We ran r2SCAN+rVV10 on BCl3 on the mono-H-terminated diamond(100)-(2×1) surface, one H per dimer atom (molecularly adsorbed at 0.99 per nm²) and found that its shortest non-bonded adsorbate Cl to surface H distance is 2.92 angstrom and its largest B-Cl bond length change upon adsorption is 0.003 angstrom.
We ran r2SCAN+rVV10 on PCl3 on amorphous SiO2 with 4.1 OH/nm² (molecularly adsorbed at 0.69 per nm²) (remark: one small patch, and a learned potential made the glass; the surface is metastable, as it has a lower form) and found that its shortest non-bonded adsorbate Cl to surface H distance is 2.61 angstrom and its largest P-Cl bond length change upon adsorption is 0.040 angstrom.
When SiCl4/GaN(10-10) with Ga–F capping on every top Ga and N–H capping on every top N (molecularly adsorbed at 1.01 per nm²) is calculated with r2SCAN+rVV10 (remark: at best metastable, as a reacted form is lower in r2SCAN+rVV10), the shortest non-bonded adsorbate Cl to surface H distance is 2.74 angstrom and the largest Si-Cl bond length change upon adsorption is -0.012 angstrom.
When PCl3 adsorbed on TiN(111) with a full monolayer of NH at the next N lattice sites (molecularly adsorbed at 1.08 per nm²) is calculated with r2SCAN+rVV10 (remark: an idealized termination), the shortest non-bonded adsorbate Cl to surface H distance is 2.75 angstrom and the largest P-Cl bond length change upon adsorption is 0.012 angstrom.
We ran r2SCAN+rVV10 on adsorbed SiH2Cl2 on 4H-SiC(0001):OH with every surface Si site bearing one OH (molecularly adsorbed at 1.02 per nm²) (remark: an idealized termination) and found that its shortest non-bonded adsorbate Cl to surface H distance is 2.82 angstrom, its largest Si-Cl bond length change upon adsorption is 0.004 angstrom and its largest Si-H bond length change upon adsorption is -0.002 angstrom.
When BCl3 on the fully Si–H terminated Si(111) surface (molecularly adsorbed at 0.87 per nm²) is calculated with r2SCAN+rVV10, the shortest non-bonded adsorbate Cl to surface H distance is 3.13 angstrom and the largest B-Cl bond length change upon adsorption is 0.002 angstrom.